{"compound": "In2Te", "space_group": "Cmcm", "system": "under biaxial strain of +2% in the (100) plane", "method": "vdW-DF-cx", "density of electronic states g(E) within roughly 0.2 eV on either side of the Fermi level [states/eV per atom]": 0.407, "ΔE vs. the undeformed cell [meV atom⁻¹]": 3.977, "average in-plane stress (σ_xx + σ_yy)/2 (tensile > 0) [GPa]": 0.957}
{"compound": "Al", "space_group": "P6/mmm", "method": "DFT-r2SCAN", "remark": "without LO-TO splitting", "ω_max(Γ) [cm-1]": 339}
{"compound": "W4S6TeSe", "space_group": "Cm", "method": "vdW-DF-cx", "reciprocal of the direction-averaged inverse hole effective mass [mₑ]": 0.884}
{"compound": "MnNi", "space_group": "P-6m2", "method": "DFT-HSE06", "remark": "not the ground state; doubtful", "calculated energy band gap [eV]": 0.00, "measured": "MnNi (L1_0, P4/mmm): band gap 0 eV (a metal, no gap)"}
{"compound": "Sn2Cd2SSe3", "space_group": "R3m", "method": "HSEsol", "calculated energy band gap [eV]": 0.18}
{"compound": "γ-magnesium orthosilicate", "system": "under biaxial strain of +2% in the (110) plane", "method": "SCAN+rVV10", "ΔE vs. the undeformed cell [meV atom⁻¹]": 9.396, "average in-plane stress (σ_xx + σ_yy)/2 (tensile > 0) [GPa]": 8.215}
{"compound": "Sr4ZnS5", "space_group": "I4/mmm", "method": "r²SCAN+D4", "m_e* [mₑ]": 0.38}
{"compound": "Ta2BeCo3", "space_group": "R-3m", "system": "on the lattice of Ta2BeNb3", "method": "DFT-PBEsol", "density of electronic states g(E) within roughly 0.2 eV on either side of the Fermi level [states/eV per atom]": 1.853, "spin polarization near the Fermi level [%]": -20.69, "maximum local spin moment [Bohr magnetons]": 1.506}